Computed values

amorphous HfO2 surface bearing 6.7 OH groups per nm², reaction C2H5S2* + H* → ethanedithiol at a full inhibitor layer of 1,2-ethanedithiol (bound by ethanedithiol + OH* → C2H5S2* + H2O; 3.3 per nm²), 1.19 nm² supercell by rev-vdW-DF2//r²SCAN+rVV10 (remark: r2SCAN+rVV10 missed its lab check on layers' densities and losses; one patch of a glass that a learned potential made) => activation energy (E_act) 0.75 eV, reaction energy before product desorption 0.56 eV, reaction energy with products at infinite separation 1.61 eV, ΔE_des (gaseous product) 1.06 eV